* Cu7Au3 in No. 12, +1.2% axial strain in the [100] direction: HISS calculated band gap 0.0 eV
* Zn2PbCs2S4 in No. 12: DFT-r2SCAN hole mass (harmonic mean over directions) 1.184 m_e
* Ta5V4 in No. 139: PET-OMat-S (machine-learned potential) (remark: without LO-TO splitting) highest zone-center phonon frequency 224 cm-1
* SrV3O8 in P21/m: SevenNet-0 (machine-learned potential) lowest optical phonon at the zone centre (negative if imaginary) -64.09 cm⁻¹
* SnAlAuSe4 in No. 5, ordered variant in C2: DFT-r2SCAN hole mass (harmonic mean over directions) 1.368 m_e, median energy of the optical transitions 3.794 eV
* B2 USb: DFT-HSE06 net magnetic moment 1.5 μB/atom
* WTl4O5 in No. 79: DFT-PBEsol (remark: doubtful) mean electron effective mass 0.32 m_e
* Co6IrMo in No. 123: OFR2 density of states within about 0.2 eV of the Fermi level 1.116 states/eV per atom, spin polarisation near the Fermi level -4.56 %, largest spin moment on one atom 1.156 μB